Calculated properties

[r2SCAN+SOC] SnGa₅Ti₄ (P4/m), substitutional Ge impurity at the Ga site (Ge(Ga)) (next to 5 Ga, 1 Sn and 6 Ti), 1-in-15 replacement: DOS near E_F (about ±0.4 eV) = 0.484 states/eV per atom
[BLYP] TaMo₂TiSi₄ (Pmm2): DOS near E_F (about ±0.4 eV) = 0.496 states/eV per atom
[r2SCAN+rVV10] Al₃Co₃Ti₂ (P4mm), neutral Al-site vacancy (V(Al)) (12-fold site), 32 atoms per supercell: DOS near E_F (about ±0.4 eV) = 0.628 states/eV per atom
[r2SCAN+D3(BJ)-ATM] GaY₄AsS₂ (P2/m), substitutional P impurity at the S site (P(S)) (site 2 of 2), 1-in-8 replacement: DOS near E_F (about ±0.4 eV) = 0.314 states/eV per atom
[PBEsol] Bi₃Sc₆TeS₂ (C2/m): DOS near E_F (about ±0.4 eV) = 0.548 states/eV per atom, Hill shear modulus = 41.21 GPa, Young's modulus (Voigt–Reuss–Hill average) = 104.8 GPa, maximum zone-centre phonon frequency ω_max of the modelled cell = 287.1 1/cm, ΔE_mix vs. R3̄m Sc₂BiTe and R3̄m Sc₂BiS = 21.63 meV/atom, ν_VRH = 0.272
[r2SCAN] In₂Ag₃Au₂ (C2/m): DOS near E_F (about ±0.4 eV) = 0.262 states/eV per atom
[MS-PBEl] Zr5Al2Sb (Fmmm): DOS near E_F (about ±0.4 eV) = 1.079 states/eV per atom
[SOGGA] ordered Mg₀.₅Zn₁.₅Y (P3̄m1), substitutional Sr impurity at the Y site (Sr(Y)) (site 3 of 3), 1-in-12 replacement: DOS near E_F (about ±0.4 eV) = 0.529 states/eV per atom
[TM] AgTaHf (P4/nmm): DOS near E_F (about ±0.4 eV) = 0.822 states/eV per atom
[OFR2] ordered Sc₃Hf₀.₅Zr₀.₅ (Pmm2): DOS near E_F (about ±0.4 eV) = 1.496 states/eV per atom, ΔE_mix vs. Pmmn Sc₃Zr and Pmmn Sc₃Hf = 0.468 meV/atom
[PBEsol] Nb₃TaC₂N₂ (P6̄m2), neutral Ta-site vacancy (V(Ta)), 32 atoms per supercell: DOS near E_F (about ±0.4 eV) = 0.330 states/eV per atom
[r2SCAN+SOC] Sc₄AsBi₃ (Cmmm): DOS near E_F (about ±0.4 eV) = 0.229 states/eV per atom
[PBEsol] AlAg₃Cu₂Co₂ (P4mm): DOS near E_F (about ±0.4 eV) = 0.778 states/eV per atom, highest spin moment of any atom = 1.610 Bohr magnetons
[LDA] Pt₂Ti₂Se₅Te₃ (P3m1), neutral native Te interstitial (Teᵢ), 36 atoms per supercell: DOS near E_F (about ±0.4 eV) = 0.528 states/eV per atom, total spin magnetic moment of the cell = 0.001 Bohr magnetons, highest spin moment of any atom = 0.001 Bohr magnetons
[r2SCAN] SnCuNiPd (I4̄m2): DOS near E_F (about ±0.4 eV) = 0.427 states/eV per atom
[HISS] YSc4 (I4/mmm), neutral Y vacancy, 25-atom cell: DOS near E_F (about ±0.4 eV) = 1.342 states/eV per atom